Calculated properties

Formula, System, Theory, Remark, (+2/+1) charge transition level above the VBM of In0.5Ga0.5As [eV], (+2/0) charge transition level above the VBM of In0.5Ga0.5As [eV]
Cl-decorated V_As near the interface between Al2O3 and cation-terminated In0.5Ga0.5As(001), "2.0 Å below interface 1 on the In0.5Ga0.5As side, top Al2O3/cation-terminated In0.5Ga0.5As(001) interface", HSE06, one site in one model; one charge is only metastable; this method missed its lab check, 0.88, 0.61